First-principles data

We ran GGA-PBEsol on LaYTe2F2 [P2/m] and found that its polycrystalline transverse sound velocity is 1.710 km/s and its Debye temperature derived from elastic moduli is 194.5 K.
When Hf₃NiIr₂Cu₃Al₃ [Imm2] is calculated with MACE-MPA-0 (machine-learned potential), the polycrystalline transverse sound velocity is 1.759 km/s and the Debye temperature derived from elastic moduli is 239.8 K.
We ran PET-OMat-S (machine-learned potential) on CuAuCdGeS₃Te [P1] and found that its polycrystalline transverse sound velocity is 1.742 km/s and its Debye temperature derived from elastic moduli is 201.6 K.
When Nb₃CuAu₂Zn₆ [Cmmm] is calculated with MACE-MPA-0 (machine-learned potential), the polycrystalline transverse sound velocity is 2.184 km/s and the Debye temperature derived from elastic moduli is 292.4 K.
When MgZnBe₂Se₄ [I4̄] is calculated with PET-MAD-S 1.6+D3(BJ) (machine-learned potential), the polycrystalline transverse sound velocity is 2.833 km/s and the Debye temperature derived from elastic moduli is 344.8 K.
We ran PET-OMAD-S (machine-learned potential) on Nb4VZn [Amm2] and found that its polycrystalline transverse sound velocity is 2.072 km/s and its Debye temperature derived from elastic moduli is 275.9 K.
We ran optPBE-vdW on Ag₂SnSTeSe [Cc] and found that its polycrystalline transverse sound velocity is 1.379 km/s and its Debye temperature derived from elastic moduli is 150.0 K.
We ran GGA-PBEsol on Re₄CoNiSn₆ [Immm] and found that its polycrystalline transverse sound velocity is 2.528 km/s and its Debye temperature derived from elastic moduli is 315.0 K.